Computed values

With HSE06, we obtain for the Ca$_{2}$Cu$_{2}$Ga (100) surface (space group Immm) (8.5 Å film) (remark: doubtful: it includes the strain energy of another functional's geometry) a surface energy of 0.85 J/m2.